crystal  space group  system  theory  remark  result
Cu2CdSnO4  P-3m1  -0.5% biaxial strain in the (10-10) plane  DFT (PBEsol)  doubtful  D(E) averaged from about 0.2 eV below to about 0.2 eV above EF 0.421 states/eV per atom
hexagonal MoTaS2Te2  P-6m2  -  PBE+D3(BJ)  -  D(E) averaged from about 0.2 eV below to about 0.2 eV above EF 0.592 states/eV per atom
Ti2Ag  I4/mmm  -  DFT-LDA  -  D(E) averaged from about 0.2 eV below to about 0.2 eV above EF 0.740 states/eV per atom; ⟨vF⟩ 3.295 10⁵ m/s
tetragonal SrCaCu2O4  I4/mmm  -  DFT (PBE)  -  D(E) averaged from about 0.2 eV below to about 0.2 eV above EF 0.190 states/eV per atom
trigonal VSiCSn  P3m1  -  DFT (PBEsol)  -  D(E) averaged from about 0.2 eV below to about 0.2 eV above EF 0.540 states/eV per atom; ⟨vF⟩ 2.461 10⁵ m/s; spin polarization P close to the Fermi level 48.44 %; maximum site-projected spin moment 2.212 Bohr magnetons
MoSeTe  -  two-dimensional crystal, +4.5% biaxial strain in its plane  DFT (PBEsol)  doubtful  D(E) averaged from about 0.2 eV below to about 0.2 eV above EF 0.292 states/eV per atom
AuInSe2  P3m1  -  DFT (PBEsol)  -  D(E) averaged from about 0.2 eV below to about 0.2 eV above EF 0.181 states/eV per atom; ⟨vF⟩ 3.442 10⁵ m/s
trigonal ZrMoN2  P-3m1  +1.5% biaxial strain in the (11-20) plane  DFT-LDA  -  D(E) averaged from about 0.2 eV below to about 0.2 eV above EF 0.309 states/eV per atom
trigonal Pt4CoAl3  P3m1  -  DFT (PBEsol)  -  D(E) averaged from about 0.2 eV below to about 0.2 eV above EF 0.645 states/eV per atom; spin polarization P close to the Fermi level -26.68 %; maximum site-projected spin moment 1.126 Bohr magnetons
orthorhombic ordered Ta0.75Nb0.25C  Pmmm  -  DFT (PBEsol)  doubtful: the k-mesh, or the interpolation on it, may be too coarse  D(E) averaged from about 0.2 eV below to about 0.2 eV above EF 0.316 states/eV per atom
trigonal Ir2ZnSi2  P-3m1  +1% biaxial strain in the (0001) plane  DFT (PBE)  -  D(E) averaged from about 0.2 eV below to about 0.2 eV above EF 0.318 states/eV per atom; E(ε) − E(0) 0.568 meV per atom
tetragonal MnNiAgCd  P4mm  -  LAK  -  D(E) averaged from about 0.2 eV below to about 0.2 eV above EF 0.524 states/eV per atom; ⟨vF⟩ 4.756 10⁵ m/s; spin polarization P close to the Fermi level -38.34 %; maximum site-projected spin moment 4.152 Bohr magnetons
cubic AlCNi3  Pm-3m  -  r2SCAN meta-GGA  -  D(E) averaged from about 0.2 eV below to about 0.2 eV above EF 0.389 states/eV per atom
cubic Na2PdAgF6  Fm-3m  -  vdW-DF-cx  -  D(E) averaged from about 0.2 eV below to about 0.2 eV above EF 0.367 states/eV per atom
tetragonal Mn6ZnGeC2  P4/mmm  +1.5% uniaxial strain along [001]  DFT (PBE)  -  D(E) averaged from about 0.2 eV below to about 0.2 eV above EF 0.735 states/eV per atom; spin polarization P close to the Fermi level -39.36 %; maximum site-projected spin moment 1.667 Bohr magnetons
trigonal Sr2In2AlPb  P3m1  +1.2% uniaxial strain along [1-100]  DFT-LDA  -  D(E) averaged from about 0.2 eV below to about 0.2 eV above EF 0.460 states/eV per atom; E(ε) − E(0) 0.673 meV per atom; uniaxial normal stress (compression negative) 0.534 GPa
HfCoIr2Si4  Pm  +3% biaxial strain in the (001) plane, other dimensions held  DFT (PBEsol)  -  D(E) averaged from about 0.2 eV below to about 0.2 eV above EF 0.354 states/eV per atom; E(ε) − E(0) 32.78 meV per atom; mean in-plane stress (negative in compression) 11.57 GPa
cubic Sc3TiN4  Pm-3m  +1.5% biaxial strain in the (110) plane  DFT (PBEsol)  -  D(E) averaged from about 0.2 eV below to about 0.2 eV above EF 0.172 states/eV per atom
tetragonal chromium disilicide  I4/mmm  -  r2SCAN meta-GGA  doubtful  D(E) averaged from about 0.2 eV below to about 0.2 eV above EF 0.057 states/eV per atom
orthorhombic TiGaSb  Fdd2  +2.4% biaxial strain in the (010) plane  PBE+rVV10L  -  D(E) averaged from about 0.2 eV below to about 0.2 eV above EF 0.380 states/eV per atom
alpha-Sn  Fd-3m  +3% uniaxial strain along [111], other dimensions held  PBE+D3(BJ)+SOC  -  D(E) averaged from about 0.2 eV below to about 0.2 eV above EF 0.082 states/eV per atom
trigonal Mn2Sb2Te5  P-3m1  -0.75% uniaxial strain along [11-20]  PBE+D3(BJ)  -  D(E) averaged from about 0.2 eV below to about 0.2 eV above EF 0.280 states/eV per atom; spin polarization P close to the Fermi level 10.46 %; maximum site-projected spin moment 4.110 Bohr magnetons; E(ε) − E(0) 0.290 meV per atom; uniaxial normal stress (compression negative) -0.372 GPa
NaCl-type molybdenum mononitride  -  -  DFT (PBEsol)  -  D(E) averaged from about 0.2 eV below to about 0.2 eV above EF 0.801 states/eV per atom
orthorhombic YRu2RhSi2  Cmmm  -  DFT-LDA  -  D(E) averaged from about 0.2 eV below to about 0.2 eV above EF 0.663 states/eV per atom
monoclinic Hf2ZrTiSi4  Pm  +1.6% biaxial strain in the (010) plane  revPBE  -  D(E) averaged from about 0.2 eV below to about 0.2 eV above EF 0.287 states/eV per atom
tetragonal CaTl2Si2  P4mm  -1% biaxial strain in the (110) plane  DFT (PBE)  doubtful  D(E) averaged from about 0.2 eV below to about 0.2 eV above EF 0.278 states/eV per atom
trigonal ordered Si0.5Ge0.25Sn0.25  P3m1  +1% uniaxial strain along [0001]  r2SCAN meta-GGA  -  D(E) averaged from about 0.2 eV below to about 0.2 eV above EF 0.072 states/eV per atom; E(ε) − E(0) 1.137 meV per atom; uniaxial normal stress (compression negative) 1.519 GPa
MoReS4  -  sheet  DFT-LDA  -  D(E) averaged from about 0.2 eV below to about 0.2 eV above EF 0.549 states/eV per atom
PtPd2NiSi4  Pm  +2% uniaxial strain along [100]  DFT (PBE)  -  D(E) averaged from about 0.2 eV below to about 0.2 eV above EF 0.287 states/eV per atom
Re2SSe3  P3m1  -  r2SCAN meta-GGA  -  D(E) averaged from about 0.2 eV below to about 0.2 eV above EF 0.692 states/eV per atom
TaMoS4  P-6m2  -  DFT-LDA  -  D(E) averaged from about 0.2 eV below to about 0.2 eV above EF 0.397 states/eV per atom
tetragonal TaGa  P4/mmm  -  optB88-vdW  -  D(E) averaged from about 0.2 eV below to about 0.2 eV above EF 0.430 states/eV per atom; ⟨vF⟩ 6.157 10⁵ m/s